Calculations on a surface Si atom (bonded to Si and 2 Ge, and to C of the adsorbate; level with the adsorbate-free surface's top heavy atom) beside reacted C2H4 (turned into C2H5 (with H from the slab, on Si)) on Si0.5Ge0.5(100)-(2×1), with one H on each dimer atom (coverage 0.82 per nm²) with r²SCAN ΔSCF on r²SCAN+rVV10 geometries (remark: one random arrangement of the alloy; other products may be lower) yield a core-level Si 2p3/2 binding energy (from the vacuum level of the adsorbate-free surface, calibrated to one measured line) of 104.12 eV, a core-level Si 2p3/2 binding-energy shift (relative to the substrate's own line) of 0.17 eV, an initial-state part of the Si 2p3/2 shift (relative to the substrate's own line) of -0.05 eV and a final-state (screening) part of the Si 2p3/2 shift (relative to the substrate's own line) of 0.22 eV.